Calculated properties

* ordered Hf0.5Zr0.5O2 (Pc), titanium-hydrogen pair (Ti(Hf)–H(i)), polar orthorhombic phase, Hf and Zr in alternate (001) planes, charge 0, spin 1/2, about C1 symmetry, nucleus: H with 1 O at 0.97 Å, 1 Ti at 2.30 Å and 1 Zr at 2.44 Å, part of the defect, 2.3 Å from the atom with the most spin: HSE06 principal ¹H hyperfine value (smallest in size) -1.96 MHz, principal ¹H hyperfine value (middle in size) -2.71 MHz, principal ¹H hyperfine value (largest in size) 18.1 MHz